Simulation summary

DD-PBE0 on HSE06 geometries run on 4H-SiC (space group P63mc), C on the Si site neighboring C on the Si site, 4H polytype, charge +1, spin 1/2, on the quasi-cubic site of Si and the quasi-cubic site of Si, about C1 symmetry, nucleus: C with 3 C at 1.52 to 1.53 Å, part of the defect, 2.73 Å from the atom with the most spin finished: carbon-13 contact hyperfine coupling = 9.18 MHz, b(¹³C) (where A∥ = a + 2b) = -1.58 MHz, spin-up minus spin-down electron count in the atom's Voronoi cell = -0.003 electrons